DFT results

Formula  Symmetry  Case  Functional  Remark  Substitution energy [eV]
Rh2In2Sn  P4/mbm  point defect Si_Sn, substituted fraction x = 1/6  HSE06  -  -0.01
Ti5NbCo6  C2/m  point defect Cu_Co (next to 5 Co, 2 Nb and 6 Ti), substituted fraction x = 1/12  r2SCAN  -  0.52
NbAu2  P6/mmm  point defect Mn_Au, substituted fraction x = 1/18  PBEsol  doubtful  0.70
PtCuZn3Sn2  P6_3/mmc  point defect Mg_Sn, substituted fraction x = 1/12  PET-OMat-S (machine-learned potential)  -  -0.43